DFT results

Q: What does PBEsol give for the neutral rhodium vacancy (V_Rh) in CaRh3O4 (Pm-3n) (supercell size: 32 atoms) (remark: doubtful: the average over energy may be far from the value at the Fermi level itself, and can even change the other way)?
A: The density of states within about 0.4 eV of the Fermi level is 0.801 states/eV per atom.

Q: What does r2SCAN give for a (100)-oriented surface of Sc4AsTe3 (I4/mmm) (8.5 Å thick layer)?
A: The surface energy is 0.43 J/m².

Q: What does r2SCAN give for HfTi2Zn3 (P4/mmm)?
A: The lattice constant a is 3.174 Å and the lattice constant c is 9.539 Å.

Task: estimate the r2SCAN+D3(BJ) result for a substitutional indium impurity at the germanium site (In_Ge) (next to 1 Ge and 3 P) in Ge3AsP2 (C2/m) (on 1 of 18 sublattice sites) (remark: doubtful).
Answer: net spin moment of the cell 0.500 μB and largest spin moment on one atom 0.041 μB